Simulation summary

amorphous InGaZnO4 of low density (5.24 g/cm³), O atom (bonded to 1 In, 1 Ga and 2 Zn; 2.68 Å from the defect) at an O vacancy (charge +2; the missing O was bonded to 1 In, 2 Ga and 1 Zn; nearest metals Ga at 1.9 Å, Ga at 2.0 Å, Zn at 2.1 Å, In at 2.5 Å and Zn at 3.7 Å)
functional: HSE06 on r2SCAN geometries
remark: such values missed their lab check; a learned potential made the glass; includes a lasting rearrangement of the glass
C_Q(¹⁷O): 2.38 MHz